Computed values

Crystal & System & Method & Remark & Result \\
\hline
aqueous-phase scission of the molybdenum–oxygen bond in MoO$_2$(OH)-OMoO$_2$OH (a molecular model for MoO$_3$) by H$_2$O$_2$ (whose oxygen–oxygen bond stays intact) & 3 additional explicit waters, etchant concentration 1 mol/L, via initial coordination of the entering group to the metal & ωB97M-V/C-PCM//B3LYP-D4 & this method missed its lab check; the metal has fewer neighbors than in many solids, so may react far more easily than its film; the metal may hold too few waters; ωB97M-V's barriers on metals are below measured ones; forms with a further bridge, which can be much lower, were left out & Gibbs energy barrier at 25 °C (largest rise from the reactants or any minimum reached first) 54.4 kJ/mol; log10 of the Eyring rate per bond in s⁻¹ (25 °C, 1 mol/L of etchant) 3.3 \\
aqueous cleavage of the In-O bond of In(OH)2(H2O)-OGa(OH)2(H2O) (a cluster model of an oxide of In, Ga, Zn or Sn, such as IGZO or ITO) by H3PO4 & 3 additional explicit waters, etchant concentration 1 mol/L, via initial coordination of the entering group to the metal & LC-ωPBE-D3(BJ)/SMD//B3LYP-D4 & this method missed its lab check; the metal has fewer neighbors than in many solids, so may react far more easily than its film; the metal may hold too few waters; ωB97M-V's barriers on metals are below measured ones; forms with a further bridge, which can be much lower, were left out & Gibbs energy barrier at 25 °C (largest rise from the reactants or any minimum reached first) 44.7 kJ/mol; log10 of the Eyring rate per bond in s⁻¹ (25 °C, 1 mol/L of etchant) 5.0 \\
aqueous cleavage of the Si-O bond of SiH2(OSiH3)-OSiH3 (a cluster model of hydrogen silsesquioxane) by acid hydrolysis with H3O⁺ & associative pathway, 3 additional explicit waters, etchant concentration 1 mol/L & PBE0-D3(BJ)/SMD//B3LYP-D4 & this method missed its lab check; probably too high, as the hydronium must stay beside the bond & Gibbs energy barrier at 25 °C (largest rise from the reactants or any minimum reached first) 79.6 kJ/mol; log10 of the Eyring rate per bond in s⁻¹ (25 °C, 1 mol/L of etchant) -1.1 \\
aqueous cleavage of the Si-N bond of Si(NH2)3-NH2 (a cluster model of silicon nitride) by water (helped by acetic acid) & 3 extra explicit H2O, [etchant] = 1 M, associative alternative to the lowest pathway found & PBE0-D3(BJ)/SMD//B3LYP-D4 & this method missed its lab check; ωB97M-V's Si-N barriers are far below those from measured etch rates & Gibbs energy barrier at 25 °C (largest rise from the reactants or any minimum reached first) 38.6 kJ/mol \\
Si–O scission in SiH$_3$-OH by HF$_2$⁻(aq) & 3 extra explicit H2O, [etchant] = 1 M, associative alternative to the lowest pathway found & PBE0-D3(BJ)/SMD//B3LYP-D4 & this method missed its lab check; rough, as a constrained structure stands in for a saddle & Gibbs energy barrier at 25 °C (largest rise from the reactants or any minimum reached first) 69.3 kJ/mol \\
the aqueous cleavage of the Si-Si bond of SiH2(OH)-SiH2PH2 (a cluster model of phosphorus-doped silicon) by water & 3 further explicit waters, in pure water, direct path with no adduct & r2SCAN-D4/SMD//B3LYP-D4 & this method missed its lab check & Gibbs energy barrier at 25 °C (largest rise from the reactants or any minimum reached first) 100.3 kJ/mol; log10 of the Eyring rate per bond in s⁻¹ (25 °C, in pure water) -4.8 \\
Si–O bond scission in aqueous SiF$_3$-OSiH$_3$, a molecular model of SiO$_2$, by H2O with the aid of HF & 3 extra explicit H2O, [etchant] = 1 M, associative alternative to the lowest pathway found & DLPNO-CCSD(T)/CBS//B3LYP-D4 plus ωB97M-V/SMD solvation & this method missed its lab check & Gibbs energy barrier at 25 °C (largest rise from the reactants or any minimum reached first) 57.9 kJ/mol \\
F⁻-induced rupture of the Si–Si bond in the model silicon cluster Si(SiH$_3$)F$_2$-SiH$_3$ in water with NH$_4$⁺ present & 3 additional explicit water molecules, 1 M preassociated etchant, alternative associative pathway, not the lowest path found & DLPNO-CCSD(T)/CBS//B3LYP-D4 plus ωB97M-V/SMD solvation & this method missed its lab check; rough, as a constrained structure stands in for a saddle & Gibbs energy barrier at 25 °C (largest rise from the reactants or any minimum reached first) 61.7 kJ/mol \\